Computed values

- oxygen monovacancy in the near-interface region of nitrogen-incorporated SiO2 on the 4H-SiC polar faces, 5.5 Å into the amorphous SiO2 from interface 1, the Si face, (0001), of 4H-SiC against nitrided SiO2, at a site bonded to 2 Si: DFT-HSE06 (remark: one site in one model; not converged with the cell's size; this method missed its lab check) thermodynamic transition level ε(+2/0) relative to the 4H-SiC valence band maximum 0.23 eV, EC − ε(+2/0) of 4H-SiC 2.91 eV, E(+2/0) − EV, with EV of amorphous SiO2 2.74 eV, trap depth below the conduction band of amorphous SiO2, +2/0 transition 4.74 eV